Calculated properties

Crystal & System & Method & Force on O at 5.8 fs (positive back toward the surface) [eV/Å] & Force on O at 12.15 fs (positive back toward the surface) [eV/Å] & Force on O at 18.14 fs (positive back toward the surface) [eV/Å] & Force on O at 26.28 fs (positive back toward the surface) [eV/Å] & Force on O at 35.59 fs (positive back toward the surface) [eV/Å] & Force on O at 46.14 fs (positive back toward the surface) [eV/Å] \\
\hline
initially clean Cu(111) with 9.1 O atoms added per nm² & recoil ejection of O from the surface, O atom 1.45 Å below the topmost atom, with 4 O-Cu bonds to the surface, 7.426 eV recoil along the outward surface normal, 0.66 nm² cell, 0 K, single trajectory & r2SCAN molecular dynamics & 2.53 & 2.93 & 2.02 & 1.82 & 1.36 & 1.06 \\